## (112̄0)-oriented MgZn₃SSe₃ surface (P3m1, trigonal), 9.9-Å-thick slab
LDA results
valence band maximum below the vacuum level: 6.11 eV

## Ga2AlB2P5 (Cm), (010) surface, 7.1 Å film
r2SCAN+D4 results
valence band maximum below the vacuum level: 5.62 eV

## TlNiO₃ (thallium nickelate) (Pnma, orthorhombic), (001)-oriented surface, 5.2-Å-thick slab
r²SCAN results
valence band maximum below the vacuum level: 6.20 eV

## Mo₃S₃SeTe₂ (Cm, monoclinic), 2D form, 2 layers thick
HSE06+D3 results
remark: doubtful
valence band maximum below the vacuum level: 4.34 eV

## (112̄0)-oriented K₂Na₂HgAs₂ surface (R3̄m, rhombohedral), 10.6-Å-thick slab
HISS results
valence band maximum below the vacuum level: 3.55 eV

## MoSeTe, 2D form
r2SCAN+D3(BJ) results
valence band maximum below the vacuum level: 5.20 eV

## Mg₂Al₂S₂Se₃ (P3̄m1, trigonal), 2D form, 1-layer
HSE06+D3 results
valence band maximum below the vacuum level: 5.32 eV

## HfGeO₄ (hafnium germanate) (P4̄2₁m, tetragonal), (100)-oriented surface, 6.9-Å-thick slab
HSE results
valence band maximum below the vacuum level: 8.72 eV

## BiVO₄ (bismuth vanadate) (C2, monoclinic), (100)-oriented surface, 12.6-Å-thick slab
TASK results
valence band maximum below the vacuum level: 8.03 eV

## MgHg2Se3 (Imm2), (100) surface, 8.6 Å film
EV93 results
valence band maximum below the vacuum level: 5.36 eV

## AlZrTaO6 (P42nm), (100) surface, 7.0 Å film
LDA results
valence band maximum below the vacuum level: 7.70 eV

## (010)-oriented Hg₃S₂Se surface (Cc, monoclinic), 19.0-Å-thick slab
rMS-RPBEl results
valence band maximum below the vacuum level: 5.29 eV

## RaAg2SiSe4 (I222), (001) surface, 12.5 Å film
HSE results
valence band maximum below the vacuum level: 5.26 eV

## HfTiPt₂Se₈, 2D form
HISS results
remark: doubtful
valence band maximum below the vacuum level: 5.96 eV

## Ca3W2N6, (101) film, about 8 Å thick (on the ordered crystal's own axes)
r²SCAN results
valence band maximum below the vacuum level: 4.45 eV

## AgInSe2, (11-20) film, about 9 Å thick (on the ordered crystal's own axes), with Te for the outermost Se
GGA-PBEsol results
valence band maximum below the vacuum level: 5.27 eV